{"formula": "Nb₂VO₆", "sg": "P4₂/mnm", "xc": "r2SCAN+U", "mean local plus induced spin moment per V atom [Bohr magnetons]": 3}
{"formula": "CrMn6Ge6", "sg": "P6/mmm", "xc": "r²SCAN", "site-projected magnetic moment of Cr [Bohr magnetons]": -3.68, "site-projected magnetic moment of Mn [Bohr magnetons]": 2.43}
{"formula": "Ba₉Bi₃N₂", "sg": "P-3m1", "xc": "r2SCAN+rVV10", "J_s [T]": 0.024, "spin polarisation at the Fermi level [%]": 3}
{"formula": "V3MnRh4", "sg": "Pmc21", "xc": "r²SCAN", "DOS at E_F [per eV per atom]": 0.64}
{"formula": "SrAg₂FeF₈", "sg": "P2/m", "xc": "HSE", "largest sphere-integrated Fe moment magnitude [Bohr magnetons]": 4.12, "largest sphere-integrated Ag moment magnitude [Bohr magnetons]": 0.33, "largest sphere-integrated F moment magnitude [Bohr magnetons]": 0.12}
{"formula": "Ag₅Ga₂Sn", "sg": "Immm", "xc": "r²SCAN", "Bader volume averaged over Ag sites [Å³]": 18.2, "Bader volume averaged over Ga sites [Å³]": 16.1, "Bader volume averaged over Sn sites [Å³]": 23.1}
{"formula": "SrPd₁₂P₆", "sg": "R-3m", "xc": "r²SCAN", "dip position in the reflection spectrum [nm]": 400, "reflectivity at the bottom of the spectral dip [%]": 34}
{"formula": "SrPtAl", "sg": "P4/nmm", "xc": "r²SCAN", "real permittivity ε′ at 633 nm": -1.1, "ε″(633 nm)": 15}